Simulation summary

Crystal, Space group, Case, Functional, Remark, Result
3C-carborundum, -, "native silicon interstitial, 3C polytype, charge +1, spin 1/2, about Cs symmetry, nucleus: C with 4 Si at 1.85 to 1.90 Å, 4.25 Å from the atom with the most spin, mean of 2 alike", DFT-HSE06, this charge is never the stable one; the state is in doubt, isotropic ¹³C hyperfine coupling constant 32.6 MHz; dipolar ¹³C hyperfine coupling constant T (A∥ = a_iso + 2T) 1.95 MHz; integrated spin magnetization in the atom's Voronoi volume 0.022 electrons; site-projected net spin of s character (PAW sphere) 0.005 electrons; integrated p spin density inside the atomic PAW sphere 0.011 electrons
diamond (carbon), -, "substitutional aluminum impurity, charge 0, spin 1/2, about C3v symmetry, nucleus: C with 3 C at 1.49 to 1.50 Å and 1 Al at 1.84 Å, with the most spin", r2SCAN on HSE06 geometries, in a test radical the isotropic part was over 25% off the all-electron value, isotropic ¹³C hyperfine coupling constant 45.4 MHz; dipolar ¹³C hyperfine coupling constant T (A∥ = a_iso + 2T) 34.4 MHz
α-quartz silicon(IV) oxide, -, "copper interstitial complexed with a substitutional carbon impurity at the silicon site, charge 0, spin 1/2, about C2 symmetry, nucleus: C with 2 O at 1.28 Å and 1 Cu at 1.91 Å, part of the defect, 1.91 Å from the atom with the most spin", DFT-HSE06, -, isotropic ¹³C hyperfine coupling constant 341 MHz; dipolar ¹³C hyperfine coupling constant T (A∥ = a_iso + 2T) 15.2 MHz; integrated spin magnetization in the atom's Voronoi volume 0.163 electrons; site-projected net spin of s character (PAW sphere) 0.045 electrons; integrated p spin density inside the atomic PAW sphere 0.079 electrons
β-Si3N4, P63/m, "C on N's site next to C on Si's site, charge +2, spin 1/2, on the N site with 3 Si at a mean 1.73 Å, about Cs symmetry, nucleus: C with 1 N at 1.44 Å, 1 C at 1.47 Å and 1 Si at 1.95 Å, part of the defect and with the most spin", PBEsol on HSE06 geometries, -, isotropic ¹³C hyperfine coupling constant 82.4 MHz; dipolar ¹³C hyperfine coupling constant T (A∥ = a_iso + 2T) 72.4 MHz; integrated spin magnetization in the atom's Voronoi volume 0.700 electrons